DFT results

r2SCAN+U gives CoCmO$_3$ (space group R$\bar{3}$c, no. 167) a hole mass (in the ab plane) of 5.0 m_e and a hole mass (along c) of 3.6 m_e.

r2SCAN+rVV10 gives ZnN$_6$ (space group P2$_1$/c, no. 14) a shear modulus of 12.4 GPa, a Young's modulus of 32.5 GPa, a Poisson ratio of 0.31, a density of 2.66 g/cm³, a hydrostatic bulk modulus of 27.5 GPa and a universal anisotropy index of 1.2.